DFT results

[r²SCAN+rVV10] Na2OsCl6 (R-3), -1% biaxial strain in the (0001) plane (remark: doubtful): V/N = 23.2 Å^3/atom
[PBEsol] ordered HfSe₀.₇₅Te₁.₂₅, freestanding sheet, ε_biax = +1.5% in plane: EA = 4.80 eV
[r²SCAN+D3(BJ)] triclinic C₉H₇N₅ (No. 2): effective mass of electrons = 2.64 m₀
[PBEsol] tetragonal MgPb₄SeTe₄ (No. 139): frequency of the lowest Γ-point optical mode (negative values denote imaginary frequencies) = -130.4 cm-1, photon energy at which the absorption coefficient reaches 10 μm⁻¹ = 1.226 eV, power reflection coefficient at 589 nm = 63.23 %, refractive index n (λ = 589 nm) = 5.276, extinction coefficient at 589 nm = 4.243, refractive index n (λ = 193 nm) = 1.431